Formula	Case	Method	Remark	Result
B–O bond rupture in the monoanion [BF3-OH]⁻ on reaction with HF in aqueous medium	3 additional explicit water molecules, 1 M etchant, direct pathway without adduct formation	r2SCAN-D4/SMD//B3LYP-D4	this method missed its lab check	reactant-complex free energy at 25 °C, referenced to the free reactants 8.3 kJ/mol; ΔG(separated reactants → TS, 25 °C) for concerted B–F formation and B–O cleavage 104.1 kJ/mol; ΔGPC relative to isolated reactants (T = 25 °C) -9.2 kJ/mol
aqueous Hf(OH)3-OHf(OH)3 + H3PO4 reaction (Hf–O cleavage, HfO2 cluster model)	3 additional explicit H₂O, etchant at 1 mol L⁻¹, path starting with binding of the new group at the metal center	r2SCAN-D4/SMD//B3LYP-D4	this method missed its lab check; includes the metal's uptake of water; the metal may hold too few waters; forms with a further bridge, which can be much lower, were left out	reactant-complex free energy at 25 °C, referenced to the free reactants -97.0 kJ/mol; ΔG‡(TS1) vs. separated reactants (Hf–O formation, 25 °C) -68.2 kJ/mol; relative Gibbs energy ΔG of the intermediate (bond uncleaved, incoming non-water group bound to the metal, 25 °C, separated reactants as zero) -124.1 kJ/mol; relative free energy of TS2 at 25 °C (Hf-O cleavage, separated reactants taken as zero) -79.7 kJ/mol; ΔGPC relative to isolated reactants (T = 25 °C) -81.3 kJ/mol